Computed values

formula	system	method	remark	BE(Mo 3d5/2) relative to the Fermi edge with single-line experimental calibration [eV]	Mo 3d5/2 core-level shift with respect to the substrate line [eV]
adsorbate-free Mo(110)	surface Mo atom (bonded to 10 Mo, and to Cl and Mo of the adsorbate; 0.1 Å above the adsorbate-free surface's top heavy atom; one of 2 alike) beside the adsorbed product of the step MoCl3* → MoCl2* + Cl* (earlier: MoCl5 dissociates at its bond to Cl, then the fragment gives Cl to the face), adsorbed at an areal density of 0.89/nm²	RPBE ΔSCF on r2SCAN+rVV10 geometries	its lab check passed, but had no case like this; the product may have lower forms	227.89	-0.01